Computed values

ZrCuSiAs [P4/nmm], (100) surface, 5.5 Å film by DFT-r2SCAN → average DOS within approximately ±0.2 eV of the Fermi level 0.759 states/eV per atom
PtIn2, (111) film, about 15 Å thick, with Ga for the outermost In by DFT-PBE → average DOS within approximately ±0.2 eV of the Fermi level 0.434 states/eV per atom
rock salt VC [Fm3̄m] by DFT-PBEsol → average DOS within approximately ±0.2 eV of the Fermi level 0.544 states/eV per atom, mean Fermi velocity ⟨vF⟩ 4.794 10⁵ m/s
TaNbAl6 [C2/m], (010) surface, 5.7 Å film by DFT-PBE → average DOS within approximately ±0.2 eV of the Fermi level 0.673 states/eV per atom
B1 InN (110) surface, 11.5-Å-thick slab by optB86b-vdW → average DOS within approximately ±0.2 eV of the Fermi level 0.176 states/eV per atom
InNbTiC (112̄0) surface [P6̄m2], 6.3-Å-thick slab by DFT-PBEsol → average DOS within approximately ±0.2 eV of the Fermi level 0.614 states/eV per atom
orthorhombic RhGe (001) surface, 6.5-Å-thick slab by DFT-PBE → average DOS within approximately ±0.2 eV of the Fermi level 0.504 states/eV per atom
AgCoV (100) surface [Imm2], 4.5-Å-thick slab by DFT-PBE (remark: doubtful) → average DOS within approximately ±0.2 eV of the Fermi level 1.283 states/eV per atom
Ti₂HfN₃ (110) surface [I4/mmm], 8.7-Å-thick slab by DFT-PBEsol → average DOS within approximately ±0.2 eV of the Fermi level 0.475 states/eV per atom
CuAl₂ (0001) surface [P3̄m1], 18.7-Å-thick slab by DFT (LDA) → average DOS within approximately ±0.2 eV of the Fermi level 0.387 states/eV per atom
RuP [Pnma], (100) surface, 5.5 Å film by DFT-r2SCAN → average DOS within approximately ±0.2 eV of the Fermi level 1.006 states/eV per atom
TiSi [Cmmm] by DFT (LDA) → average DOS within approximately ±0.2 eV of the Fermi level 0.556 states/eV per atom, mean Fermi velocity ⟨vF⟩ 4.303 10⁵ m/s
L10 ZnNi (110) surface, 9.6-Å-thick slab by DFT (LDA) (remark: doubtful) → average DOS within approximately ±0.2 eV of the Fermi level 0.356 states/eV per atom
PdPtSi [I4̄m2] by DFT (LDA) → average DOS within approximately ±0.2 eV of the Fermi level 0.457 states/eV per atom, mean Fermi velocity ⟨vF⟩ 6.502 10⁵ m/s
orthorhombic NiGe (001) surface, 5.7-Å-thick slab by RPBE → average DOS within approximately ±0.2 eV of the Fermi level 0.521 states/eV per atom
L10 PtCo (110) surface, 3.8-Å-thick slab by DFT-PBE → average DOS within approximately ±0.2 eV of the Fermi level 1.521 states/eV per atom, near-EF spin polarization -73.63 %, largest local spin magnetic moment μ_spin 2.037 μB
Zr₂HfCN₂ (010) surface [Imm2], 6.9-Å-thick slab by DFT (LDA) → average DOS within approximately ±0.2 eV of the Fermi level 0.296 states/eV per atom
TiO (112̄0) surface [P6̄m2], 4.2-Å-thick slab by DFT (LDA) → average DOS within approximately ±0.2 eV of the Fermi level 1.138 states/eV per atom
Ag [Fm-3m] by DFT-PBE (remark: doubtful) → average DOS within approximately ±0.2 eV of the Fermi level 0.276 states/eV per atom
alpha-Nb₂C (100) surface [Pnma], 10.9-Å-thick slab by optB88-vdW → average DOS within approximately ±0.2 eV of the Fermi level 0.737 states/eV per atom
NiFeB₂ (010) surface [Pmn2₁], 5.1-Å-thick slab by revPBE (remark: doubtful) → average DOS within approximately ±0.2 eV of the Fermi level 0.772 states/eV per atom
rock salt AlAs (001) surface [Fm3̄m], 5.2-Å-thick slab by DFT-PBEsol → average DOS within approximately ±0.2 eV of the Fermi level 0.449 states/eV per atom
BaNiS2 [P4/nmm], (100) surface, 10.8 Å film by DFT (LDA) → average DOS within approximately ±0.2 eV of the Fermi level 0.539 states/eV per atom
gamma-TiCu [P4/nmm], (001) surface, 11.7 Å film by DFT-PBEsol → average DOS within approximately ±0.2 eV of the Fermi level 1.108 states/eV per atom
TiN (001) surface, 8.4-Å-thick slab by DFT-PBE → average DOS within approximately ±0.2 eV of the Fermi level 0.520 states/eV per atom
AlMoB MAB phase (001) surface [Cmcm], 7.7-Å-thick slab by vdW-DF → average DOS within approximately ±0.2 eV of the Fermi level 0.503 states/eV per atom
Ta2W2Mo [Cm], (010) surface, 6.7 Å film by DFT-r2SCAN (remark: doubtful) → average DOS within approximately ±0.2 eV of the Fermi level 0.834 states/eV per atom
CrTiP (101̄0) surface [P6̄2m], 5.5-Å-thick slab by DFT (LDA) (remark: doubtful) → average DOS within approximately ±0.2 eV of the Fermi level 0.902 states/eV per atom
TaGeSi (0001) surface [P3₂12], 11.1-Å-thick slab by DFT-PBE → average DOS within approximately ±0.2 eV of the Fermi level 0.645 states/eV per atom
Sn₂ZnNi [P3̄m1] by DFT (LDA) → average DOS within approximately ±0.2 eV of the Fermi level 0.370 states/eV per atom, mean Fermi velocity ⟨vF⟩ 9.125 10⁵ m/s, shear modulus (VRH average) 42.41 GPa, polycrystalline Young's modulus (Hill) 110.8 GPa, single-crystal elastic constant C11 146.4 GPa, single-crystal elastic constant C12 77.74 GPa
Rh (001) surface, 20.9-Å-thick slab by DFT-PBEsol → average DOS within approximately ±0.2 eV of the Fermi level 1.371 states/eV per atom
Ru, (0001) thin film, ca. 9 Å thick by DFT (LDA) → average DOS within approximately ±0.2 eV of the Fermi level 1.256 states/eV per atom